With r²SCAN, we obtain for S_i in Mo5C2 (C2/c, #15) a binding energy of an extra sulfur atom to the host lattice of -1.43 eV, a relaxation volume of one S interstitial of 15.8 Å3 and a change in the cell's net magnetic moment due to a single sulfur interstitial of 0.00 μB.